Calculated properties

compound  symmetry  theory  excess of the least direct gap over the band gap by DD-r2SCANH [eV]
BiRb<sub>3</sub>F<sub>6</sub>  #148  DD-r2SCANH with spin-orbit coupling  0.03
perovskite YLaO<sub>3</sub>  -  DD-r2SCANH with spin-orbit coupling  0.02
Lu2HfO5  P-1  DD-r2SCANH with spin-orbit coupling  0.09
Sr2Bi2O2Se3  C2/m  DD-r2SCANH with spin-orbit coupling  0.03
HfTl<sub>2</sub>F<sub>6</sub>  #15  DD-r2SCANH with spin-orbit coupling  0.17
Y<sub>3</sub>TlLi<sub>4</sub>O<sub>8</sub>  #115  DD-r2SCANH with spin-orbit coupling  1.03
Lu2HfN3Cl  P-6m2  DD-r2SCANH with spin-orbit coupling  0.66
Lu<sub>2</sub>PbO<sub>4</sub>  #62  DD-r2SCANH with spin-orbit coupling  0.05
tetragonal TlS  #140  DD-r2SCANH with spin-orbit coupling  0.36
MgTe<sub>2</sub>O<sub>5</sub>  #60  DD-r2SCANH with spin-orbit coupling  0.00
CsRbTe2  Pmc21  DD-r2SCANH with spin-orbit coupling  0.07
Ca<sub>3</sub>Al<sub>6</sub>B<sub>8</sub>O<sub>24</sub>  #146  DD-r2SCANH  0.07
LiCu3TiS4  P-43m  DD-r2SCANH with spin-orbit coupling  0.47
Au<sub>2</sub>IBr  #113  DD-r2SCANH with spin-orbit coupling  0.11
Te<sub>3</sub>S<sub>9</sub>  #146  DD-r2SCANH with spin-orbit coupling  0.31
AlLuO<sub>3</sub>  #161  DD-r2SCANH with spin-orbit coupling  0.00